First-principles data

ωB97M-V/SMD//B3LYP-D4 run on second transition state in the aqueous cleavage of the Si-Si bond of Si(OH)3-SiH3 (a cluster model of silicon) by HF2⁻ with NH4⁺, 3 further explicit waters, etchant at 1 mol/L, its parts already together, associative path; at this point: Si-Si breaks finished: WBI of the Si–Si bond to the leaving group = 0.21, intrinsic atomic orbital partial charge on the central silicon atom = 1.93 e, IAO charge on the leaving Si = -0.27 e
ωB97M-V/SMD//B3LYP-D4 run on second transition state in the aqueous oxidation of the Si-Si bond of SiH(SiH3)(OH)-SiH3 (a cluster model of silicon) by HO2⁻, 3 further explicit waters, etchant at 1 mol/L, multistep oxidation; at this point: Si-O forms, Si-Si breaks, O-O breaks and H transfer finished: WBI of the Si–Si bond to the leaving group = 0.66, intrinsic atomic orbital partial charge on the central silicon atom = 0.94 e, IAO charge on the leaving Si = 0.23 e
ωB97M-V/SMD//B3LYP-D4 run on second intermediate in the aqueous oxidation of the Si-Si bond of Si(SiH3)F2-SiH3 (a cluster model of silicon) by HO2⁻, 3 further explicit waters, etchant at 1 mol/L, multistep oxidation; at this point: with the bond whole finished: WBI of the Si–Si bond to the leaving group = 0.88, intrinsic atomic orbital partial charge on the central silicon atom = 1.09 e, IAO charge on the leaving Si = 0.48 e
ωB97M-V/SMD//B3LYP-D4 run on first transition state in the aqueous oxidation of the Si-Si bond of SiH2F-SiH3 (a cluster model of silicon) by H2O2, 3 further explicit waters, etchant at 1 mol/L, multistep oxidation; at this point: Si-O forms and 2 H transfers finished: WBI of the Si–Si bond to the leaving group = 0.95, intrinsic atomic orbital partial charge on the central silicon atom = 0.92 e, IAO charge on the leaving Si = 0.31 e, bond order (Wiberg) of the nascent Si–O bond = 0.41
ωB97M-V/SMD//B3LYP-D4 run on the second transition state in the aqueous cleavage of the Si-Si bond of Si(OH)3-SiH3 (a cluster model of silicon) by OH⁻, 3 further explicit waters, etchant at 1 mol/L, associative path; at this point: Si-Si breaks finished: WBI of the Si–Si bond to the leaving group = 0.39, intrinsic atomic orbital partial charge on the central silicon atom = 1.78 e, IAO charge on the leaving Si = -0.17 e
ωB97M-V/SMD//B3LYP-D4 run on second transition state in the aqueous oxidation of the Si-Si bond of SiHF2-SiH3 (a cluster model of silicon) by H2O2, 3 further explicit waters, etchant at 1 mol/L, multistep oxidation; at this point: Si-O forms, Si-Si breaks, O-O breaks and H transfer finished: WBI of the Si–Si bond to the leaving group = 0.71, intrinsic atomic orbital partial charge on the central silicon atom = 1.42 e, IAO charge on the leaving Si = 0.28 e
ωB97M-V/SMD//B3LYP-D4 run on the first intermediate in the aqueous cleavage of the Si-Si bond of Si(SiH3)2(OH)-SiH3 (a cluster model of silicon) by OH⁻, 1 further explicit water, etchant at 1 mol/L, associative path; at this point: adduct finished: WBI of the Si–Si bond to the leaving group = 0.90, intrinsic atomic orbital partial charge on the central silicon atom = 0.80 e, IAO charge on the leaving Si = 0.27 e
ωB97M-V/SMD//B3LYP-D4 run on second transition state in the aqueous cleavage of the Si-Si bond of Si(OH)3-SiH3 (a cluster model of silicon) by acid hydrolysis with H3O⁺, 3 further explicit waters, etchant at 1 mol/L, associative path; at this point: Si-Si breaks and 3 H transfers finished: WBI of the Si–Si bond to the leaving group = 0.23, intrinsic atomic orbital partial charge on the central silicon atom = 1.88 e, IAO charge on the leaving Si = -0.26 e
ωB97M-V/SMD//B3LYP-D4 run on second transition state in the aqueous oxidation of the Si-Si bond of SiH(OSiH3)2-SiH3 (a cluster model of silicon's native oxide) by H2O2, 3 further explicit waters, etchant at 1 mol/L, multistep oxidation; at this point: Si-O forms, Si-Si breaks, O-O breaks and H transfer finished: WBI of the Si–Si bond to the leaving group = 0.68, intrinsic atomic orbital partial charge on the central silicon atom = 1.32 e, IAO charge on the leaving Si = 0.33 e
ωB97M-V/SMD//B3LYP-D4 run on first transition state in the aqueous cleavage of the Si-Si bond of SiF3-Si(SiH3)3 (a cluster model of silicon) by water, 3 further explicit waters, in pure water, associative path; at this point: Si-O forms and H transfer finished: WBI of the Si–Si bond to the leaving group = 0.88, intrinsic atomic orbital partial charge on the central silicon atom = 1.71 e, IAO charge on the leaving Si = -0.28 e, bond order (Wiberg) of the nascent Si–O bond = 0.25
ωB97M-V/SMD//B3LYP-D4 run on second transition state in the aqueous oxidation of the Si-Si bond of SiH(OH)-Si on an edge of a ten-atom cage cut from silicon and capped with H, as on a (100) face (a cluster model of silicon) by H2O2, 3 further explicit waters, etchant at 1 mol/L, multistep oxidation; at this point: H transfer finished: WBI of the Si–Si bond to the leaving group = 0.91, intrinsic atomic orbital partial charge on the central silicon atom = 0.81 e, IAO charge on the leaving Si = -0.01 e
ωB97M-V/SMD//B3LYP-D4 run on intermediate in the aqueous cleavage of the Si-Si bond of Si(SiH3)2(OH)-SiH3 (a cluster model of silicon) by HF2⁻ with NH4⁺, 3 further explicit waters, etchant at 1 mol/L, its parts already together, associative path; at this point: adduct finished: WBI of the Si–Si bond to the leaving group = 0.97, intrinsic atomic orbital partial charge on the central silicon atom = 0.51 e, IAO charge on the leaving Si = 0.39 e, Si–F Wiberg index for the newly created bond = 0.25
ωB97M-V/SMD//B3LYP-D4 run on intermediate in the aqueous oxidation of the Si-Si bond of Si(SiH3)(OH)2-SiH3 (a cluster model of silicon) by H2O2 with NH3, 3 further explicit waters, etchant at 1 mol/L, its parts already together, multistep oxidation; at this point: adduct finished: WBI of the Si–Si bond to the leaving group = 0.87, intrinsic atomic orbital partial charge on the central silicon atom = 1.10 e, IAO charge on the leaving Si = 0.29 e
ωB97M-V/SMD//B3LYP-D4 run on second transition state in the aqueous cleavage of the Si-Si bond of Si(OSiH3)3-SiH3 (a cluster model of silicon under its native oxide) by F⁻, 3 further explicit waters, etchant at 1 mol/L, associative path; at this point: Si-Si breaks finished: WBI of the Si–Si bond to the leaving group = 0.24, intrinsic atomic orbital partial charge on the central silicon atom = 1.88 e, IAO charge on the leaving Si = -0.22 e
ωB97M-V/SMD//B3LYP-D4 run on first intermediate in the aqueous cleavage of the Si-Si bond of Si(OH)2-Si on an edge of a ten-atom cage cut from silicon and capped with H, as on a (100) face (a cluster model of silicon) by HF, 3 further explicit waters, etchant at 1 mol/L, associative path; at this point: adduct finished: WBI of the Si–Si bond to the leaving group = 0.76, intrinsic atomic orbital partial charge on the central silicon atom = 1.24 e, IAO charge on the leaving Si = -0.11 e, Si–F Wiberg index for the newly created bond = 0.40
ωB97M-V/SMD//B3LYP-D4 run on transition state in the aqueous oxidation of the Si-Si bond of SiH3-SiH3 (a cluster model of silicon) by H2SO5, 3 further explicit waters, etchant at 1 mol/L, its parts already together, one-step oxidation; at this point: 2 Si-O bonds form, Si-Si breaks, O-O breaks and 2 H transfers finished: WBI of the Si–Si bond to the leaving group = 0.77, intrinsic atomic orbital partial charge on the central silicon atom = 0.55 e, IAO charge on the leaving Si = 0.41 e, bond order (Wiberg) of the nascent Si–O bond = 0.30